| crystal | symmetry | system | functional | result | lab value |
|---|---|---|---|---|---|
| NiAs-type TiSb | P63/mmc | +1% uniaxial strain along [0001] | PBEsol | a-axis length 3.963 Å; unit-cell parameter c 6.272 Å; volumetric mass density 6.604 g/cc; average nearest-neighbor distance 2.774 Å; shortest Sb–neighbor distance in the first coordination shell 2.774 Å; distance from antimony to the furthest atom in its first coordination sphere 2.774 Å | unstrained TiSb (NiAs type, P63/mmc): a = 4.07, c = 6.306 Å |
| ScInAl2N4 | I-4 | +1.2% uniaxial strain along [001] | r2SCAN | calculated bandgap 2.99 eV | - |